Within PBE0-D3(BJ), the gas-phase reaction TiF4 + H2S → TiF3(SH) + HF (remark: not checked against measurements) is found to have a reaction enthalpy at 298 K of 78.4 kJ mol⁻¹ and an entropy of reaction at 298 K and 1 bar of 17 J/(mol K).

Within r²SCAN+rVV10, polar orthorhombic HfO2 containing Zr on 75% of the cation sites in a planar arrangement, adjacent cation planes normal to the a axis being filled in turn (zero stress, Zr24Hf8O64 supercell, single domain, axis 1 ∥ long axis, axis 3 ∥ P (fluorite reference)) (remark: not checked against measurements) is found to have a piezoelectric tensor component e33 of -1.60 C m⁻², a piezoelectric tensor component e31 of -1.64 C m⁻², a piezoelectric tensor component e32 of -1.79 C m⁻², a piezoelectric tensor component e15 of -0.25 C m⁻² and a piezoelectric tensor component e24 of 0.70 C m⁻².

Ti-N bond breaking at the oxidized surface of titanium nitride (modeled by the cluster TiF3-NH2) by an aqueous F⁻ etchant (3 extra explicit H2O, [etchant] = 1 M, incoming ligand coordinates to the metal first) was studied in ωB97M-V/C-PCM//B3LYP-D4 (remark: this method missed its lab check; includes the metal's uptake of water; the metal may hold too few waters), where its G_rel of the reactant complex (RC) at 25 °C, with the infinitely separated reactants set to zero equals -98.7 kJ mol⁻¹, its relative Gibbs energy of TS1 (Ti-F formation, 25 °C, separated reactants taken as zero) equals -72.3 kJ mol⁻¹, its intermediate free energy referenced to the free reactants (bond not yet broken, entering group other than water bonded to the metal, 25 °C) equals -145.9 kJ mol⁻¹, its Gibbs free energy of TS2 (Ti–N bond cleavage) relative to the separated reactants at 25 °C equals -107.5 kJ mol⁻¹ and its Gibbs free energy change from the separated reactants to the product complex at 25 °C equals -134.3 kJ mol⁻¹.

Within optB88-vdW//rev-vdW-DF2, the reaction CH3F* → CH3* + F* on Al-terminated Al3Ta(110) (remark: not checked against measurements) is found to have a reaction energy with each species adsorbed separately of -2.29 eV.